With r²SCAN, we obtain for O vacancy with added H near the amorphous SiO2/amorphous InGaZnO4 interface (d_int = 2.2 Å (in a-InGaZnO4, from interface #1)) (remark: one site in one model; a lower structure may be missing; the passivant doesn't stay bonded at the defect; includes a wider rearrangement of the stack; its depth differs with its charge; not checked against measurements) a defect passivation energy, H2 molecule reference, mid-gap Fermi level of amorphous InGaZnO4 (negative = energy released) of -1.77 eV.
With r²SCAN, we obtain for Ge replacing Ga, plus added H, near the interface of an amorphous Al2O3 layer on amorphous InGaZnO4 (d_int = 2.2 Å (in a-InGaZnO4, from interface #1)) (remark: one site in one model; not checked against measurements) a defect passivation energy, H2 molecule reference, mid-gap Fermi level of amorphous InGaZnO4 (negative = energy released) of -1.63 eV.
Calculations on a C dangling bond (backed by three C, a C on a Si site of the top layer) with added H near the interface of SiO2 on the polar faces of 4H-SiC (model 4) (at a depth of 1.1 Å in 4H-SiC, measured from interface 1 between its Si face (0001) and SiO2) with HSE (remark: one site in one model; a lower structure may be missing; this method missed its lab check) yield a ΔE_r for passivation at E_F = (E_c + E_v)/2 of 4H-SiC (atoms exchanged with H2 molecules, negative = exothermic) of -1.81 eV.
Calculations on Hf replacing In, plus added H, near the interface of an amorphous HfO2 layer on amorphous In3GaZn2O8 (d_int = 3.1 Å (in a-In3GaZn2O8, from interface #1)) with r²SCAN (remark: one site in one model; not checked against measurements) yield a defect passivation energy, H2 molecule reference, mid-gap Fermi level of amorphous In3GaZn2O8 (negative = energy released) of -0.94 eV.
Calculations on an O vacancy with added H near the interface of amorphous Al2O3 on amorphous In3GaZn2O8 (1.3 Å into the amorphous In3GaZn2O8 from interface 1) with HSE (remark: one site in one model; a nearby site is lower; a lower state of another sort isn't counted; a lower structure may be missing; the passivant doesn't stay bonded at the defect; includes a wider rearrangement of the stack; not checked against measurements) yield a defect passivation energy, H2 molecule reference, mid-gap Fermi level of amorphous In3GaZn2O8 (negative = energy released) of -2.24 eV.
With HSE, we obtain for an O vacancy with added H near the interface of amorphous Al2O3 on bixbyite In2O3(001) (1.2 Å into the amorphous Al2O3 from interface 1) (remark: one site in one model; a lower structure may be missing; the passivant doesn't stay bonded at the defect; includes a wider rearrangement of the stack; its depth differs with its charge; not checked against measurements) a reaction energy of defect passivation against H2 molecules, with E_F half the band gap below the conduction band edge of bixbyite-structured In2O3 (negative for an exothermic reaction) of -2.20 eV.
With HISS, we obtain for Hf replacing Ga, plus added H, near the interface of an amorphous HfO2 layer on amorphous InGa3Zn2O8 (d_int = 2.8 Å (in a-InGa3Zn2O8, from interface #1)) (remark: one site in one model; includes a wider rearrangement of the stack; not checked against measurements) a defect passivation energy, H2 molecule reference, mid-gap Fermi level of amorphous InGa3Zn2O8 (negative = energy released) of -2.15 eV.
With HSE, we obtain for Al replacing Zn, plus added H, near the interface of an amorphous Al2O3 layer on amorphous InGaZn4O7 (d_int = 6.7 Å (in a-InGaZn4O7, from interface #1)) (remark: one site in one model; not checked against measurements) a defect passivation energy, H2 molecule reference, mid-gap Fermi level of amorphous InGaZn4O7 (negative = energy released) of -1.59 eV.